L12 FeNi₃ (space group No. 221), niobium substituting for iron, 1 out of 8; PBEsol+DMFT; maximum long-time d-shell magnetic moment in the paramagnetic phase: 2.618 μB; largest unscreened (instantaneous) d-shell local moment: 2.807 μB